Computed values

formula & case & theory & integral formation energy per adsorbate at 10.3 nm⁻², CH$_{4}$(g)/H$_{2}$(g) references [eV] \\
\hline
an adlayer of CH3C on Rh(100) & 1.16 nm² cell & optB88-vdW//rev-vdW-DF2 & 1.52 \\